Simulation summary

[DFT (r2SCAN)] amorphous InGaZnO4 (cooled at 270 K/ps), Zn atom (neighbours O at 1.97, 2.01, 2.06 and 2.08 Å; nearest metal Ga at 2.84 Å; 2.54 Å from the defect) at an O vacancy (charge +2; the missing O was bonded to 2 In and 2 Zn; nearest metals In at 2.4 Å, Zn at 2.4 Å, In at 2.4 Å, Zn at 2.5 Å and Zn at 3.2 Å) (remark: not checked against measurements; a learned potential made the glass; without the cell's charged background, about 0.2 eV higher per unit of positive charge; with the core hole its sign may differ): initial-state Zn 1s binding-energy shift (relative to its element's mean in the defect-free film) = 0.72 eV, initial-state Zn 1s binding-energy shift (relative to the same atom without the defect) = 0.37 eV